First-principles data

formula & system & functional & distance from Cu to B (the 4 nearest B) [Å] & stretching force constant between Cu and B (the 4 nearest B) [eV/Å²] & distance from Cu to As (the 6 nearest As) [Å] & stretching force constant between Cu and As (the 6 nearest As) [eV/Å²] \\
\hline
c-boron arsenide & Cu interstitial (Cu$_{\mathrm{i}}$), q = +1 & HSE06 & 2.13 & 4.2 & 2.47 & 3.9 \\